crystal  system  method  remark  log10 of the attempt frequency for desorption of the volatile product in s⁻¹ at 250 °C  log10(k_des/s⁻¹) of the gaseous product at 250 °C
β-Si3N4(0001) functionalized with Si-H (6.0 nm⁻²) and NH (6.0 nm⁻²)  reaction Si-H* + aniline → Si-NHPh* + H2, 1.50 nm² supercell, gas pressure 10 Pa  transition-state theory on r²SCAN+rVV10  not checked against measurements  12.9  12.9